We ran PBEsol on r2SCAN geometries on an extra Pd atom in amorphous TaN (relaxed from the largest voids, mean over sites) (remark: the same calculation in r2SCAN missed its lab check; a learned potential made the glass; the glass settled further at some sites; single hops understate the barrier to diffusion) and found that its energy barrier of the most facile single hop is 2.03 eV and its solution energy at the easiest hop's saddle against bulk Pd is 2.24 eV.
We ran RPBE on r2SCAN geometries on an extra B atom in amorphous W2N (relaxed from the largest voids, mean over sites) (remark: the same calculation in r2SCAN missed its lab check; a learned potential made the glass; the glass settled further at some sites; other atoms move most in some hops; some hops don't start from their lowest state; a lower path may be missing; single hops understate the barrier to diffusion) and found that its energy barrier of the most facile single hop is 1.07 eV and its solution energy at the easiest hop's saddle against bulk B is 1.36 eV.
We ran PBEsol on r2SCAN geometries on an excess Ru atom in non-crystalline Ta50N32O18 (seeded in the largest open-volume sites and relaxed, site-averaged) (remark: the same calculation in r2SCAN missed its lab check; a learned potential made the glass; other atoms move most in some hops; the glass settled further at some sites; single hops understate the barrier to diffusion) and found that its energy barrier of the most facile single hop is 1.56 eV and its solution energy at the easiest hop's saddle against bulk Ru is 2.14 eV.
When an extra Ag atom in amorphous Cu50Ta50 (relaxed from the largest voids, mean over sites) is calculated with DFT-r2SCAN (remark: this method missed its lab check; a learned potential made the glass; single hops understate the barrier to diffusion), the energy barrier of the most facile single hop is 1.28 eV.
We ran PBEsol on r2SCAN geometries on an excess La atom in non-crystalline Ta2N (seeded in the largest open-volume sites and relaxed, site-averaged) (remark: the same calculation in r2SCAN missed its lab check; a learned potential made the glass; other atoms move most in some hops; the glass settled further at some sites; single hops understate the barrier to diffusion) and found that its energy barrier of the most facile single hop is 1.97 eV and its solution energy at the easiest hop's saddle against bulk La is 2.70 eV.
When an excess Rh atom in non-crystalline Ta50C25N25 (seeded in the largest open-volume sites and relaxed, site-averaged) is calculated with PBEsol on r2SCAN geometries (remark: the same calculation in r2SCAN missed its lab check; a learned potential made the glass; the glass settled further at some sites; single hops understate the barrier to diffusion), the energy barrier of the most facile single hop is 1.71 eV and the solution energy at the easiest hop's saddle against bulk Rh is 1.43 eV.
We ran PBEsol on r2SCAN geometries on an excess Al atom in non-crystalline W36Si14N50 (seeded in the largest open-volume sites and relaxed, site-averaged) (remark: the same calculation in r2SCAN missed its lab check; a learned potential made the glass; the glass settled further at some sites; single hops understate the barrier to diffusion) and found that its energy barrier of the most facile single hop is 1.21 eV and its solution energy at the easiest hop's saddle against bulk Al is 0.06 eV.
We ran RPBE on r2SCAN geometries on an excess Pb atom in non-crystalline Pd78Cu6Si16 (seeded in the largest open-volume sites and relaxed, site-averaged) (remark: the same calculation in r2SCAN missed its lab check; a learned potential made the glass; single hops understate the barrier to diffusion) and found that its energy barrier of the most facile single hop is 1.10 eV.
We ran RPBE on r2SCAN geometries on an excess Ti atom in non-crystalline Ta50C25N25 (seeded in the largest open-volume sites and relaxed, site-averaged) (remark: the same calculation in r2SCAN missed its lab check; a learned potential made the glass; a lower path may be missing; the glass settled further at some sites; single hops understate the barrier to diffusion) and found that its energy barrier of the most facile single hop is 2.04 eV and its solution energy at the easiest hop's saddle against bulk Ti is 0.84 eV.
We ran DFT-r2SCAN on an excess Ti atom in non-crystalline Ti42C17N41 (seeded in the largest open-volume sites and relaxed, site-averaged) (remark: this method missed its lab check; a learned potential made the glass; single hops understate the barrier to diffusion) and found that its energy barrier of the most facile single hop is 1.40 eV and its solution energy at the easiest hop's saddle against bulk Ti is -0.63 eV.
We ran RPBE on r2SCAN geometries on an excess Pt atom in non-crystalline Ta50Si20N30 (seeded in the largest open-volume sites and relaxed, site-averaged) (remark: the same calculation in r2SCAN missed its lab check; a learned potential made the glass; the glass settled further at some sites; single hops understate the barrier to diffusion) and found that its energy barrier of the most facile single hop is 1.31 eV and its solution energy at the easiest hop's saddle against bulk Pt is 0.86 eV.
When an excess Zr atom in non-crystalline Ti42C17N41 (seeded in the largest open-volume sites and relaxed, site-averaged) is calculated with DFT-r2SCAN (remark: this method missed its lab check; a learned potential made the glass; other atoms move most in some hops; single hops understate the barrier to diffusion), the energy barrier of the most facile single hop is 1.31 eV and the solution energy at the easiest hop's saddle against bulk Zr is -0.67 eV.
We ran DFT-r2SCAN on an excess Al atom in non-crystalline Cu50Zr50 (seeded in the largest open-volume sites and relaxed, site-averaged) (remark: this method missed its lab check; a learned potential made the glass; other atoms move most in some hops; single hops understate the barrier to diffusion) and found that its energy barrier of the most facile single hop is 0.76 eV.
When an excess Si atom in non-crystalline Ta50C25N25 (seeded in the largest open-volume sites and relaxed, site-averaged) is calculated with RPBE on r2SCAN geometries (remark: the same calculation in r2SCAN missed its lab check; a learned potential made the glass; other atoms move most in some hops; some hops don't start from their lowest state; the glass settled further at some sites; single hops understate the barrier to diffusion), the energy barrier of the most facile single hop is 1.63 eV and the solution energy at the easiest hop's saddle against bulk Si is 2.25 eV.
We ran RPBE on r2SCAN geometries on an extra Al atom in amorphous Ta40W35Si25 (relaxed from the largest voids, mean over sites) (remark: the same calculation in r2SCAN missed its lab check; a learned potential made the glass; some hops end in hardly any well; other atoms move most in some hops; some hops don't start from their lowest state; the glass settled further at some sites; single hops understate the barrier to diffusion) and found that its energy barrier of the most facile single hop is 1.15 eV and its solution energy at the easiest hop's saddle against bulk Al is 1.77 eV.
When an excess W atom in non-crystalline TiN (seeded in the largest open-volume sites and relaxed, site-averaged) is calculated with DFT-r2SCAN (remark: this method missed its lab check; a learned potential made the glass; the glass settled further at some sites; single hops understate the barrier to diffusion), the energy barrier of the most facile single hop is 2.21 eV and the solution energy at the easiest hop's saddle against bulk W is 3.77 eV.
When an excess Rh atom in non-crystalline Cu50Zr50 (seeded in the largest open-volume sites and relaxed, site-averaged) is calculated with DFT-r2SCAN (remark: this method missed its lab check; a learned potential made the glass; other atoms move most in some hops; single hops understate the barrier to diffusion), the energy barrier of the most facile single hop is 0.79 eV.
We ran DFT-r2SCAN on an excess Al atom in non-crystalline Ti35Al15N50 (seeded in the largest open-volume sites and relaxed, site-averaged) (remark: this method missed its lab check; a learned potential made the glass; single hops understate the barrier to diffusion) and found that its energy barrier of the most facile single hop is 1.24 eV and its solution energy at the easiest hop's saddle against bulk Al is 1.69 eV.
We ran DFT-r2SCAN on an excess W atom in non-crystalline Ta50Si20N30 (seeded in the largest open-volume sites and relaxed, site-averaged) (remark: this method missed its lab check; a learned potential made the glass; the glass settled further at some sites; single hops understate the barrier to diffusion) and found that its energy barrier of the most facile single hop is 1.64 eV and its solution energy at the easiest hop's saddle against bulk W is 2.57 eV.
When an extra Ir atom in amorphous TiSi (relaxed from the largest voids, mean over sites) is calculated with DFT-r2SCAN (remark: this method missed its lab check; a learned potential made the glass; single hops understate the barrier to diffusion), the energy barrier of the most facile single hop is 1.75 eV and the solution energy at the easiest hop's saddle against bulk Ir is 0.27 eV.
We ran PBEsol on r2SCAN geometries on an excess W atom in non-crystalline Ti42Si8N50 (seeded in the largest open-volume sites and relaxed, site-averaged) (remark: the same calculation in r2SCAN missed its lab check; a learned potential made the glass; the glass settled further at some sites; single hops understate the barrier to diffusion) and found that its energy barrier of the most facile single hop is 1.62 eV and its solution energy at the easiest hop's saddle against bulk W is 2.17 eV.
When an extra Si atom in amorphous MoN (relaxed from the largest voids, mean over sites) is calculated with DFT-r2SCAN (remark: this method missed its lab check; a learned potential made the glass; some hops end in hardly any well; single hops understate the barrier to diffusion), the energy barrier of the most facile single hop is 1.71 eV and the solution energy at the easiest hop's saddle against bulk Si is 1.56 eV.
When an excess Ir atom in non-crystalline ZrB2 (seeded in the largest open-volume sites and relaxed, site-averaged) is calculated with RPBE on r2SCAN geometries (remark: the same calculation in r2SCAN missed its lab check; a learned potential made the glass; some hops end in hardly any well; other atoms move most in some hops; single hops understate the barrier to diffusion), the energy barrier of the most facile single hop is 2.14 eV and the solution energy at the easiest hop's saddle against bulk Ir is 1.41 eV.
We ran DFT-r2SCAN on an extra Bi atom in amorphous Ti42C17N41 (relaxed from the largest voids, mean over sites) (remark: this method missed its lab check; a learned potential made the glass; the glass settled further at some sites; single hops understate the barrier to diffusion) and found that its energy barrier of the most facile single hop is 1.96 eV and its solution energy at the easiest hop's saddle against bulk Bi is 3.72 eV.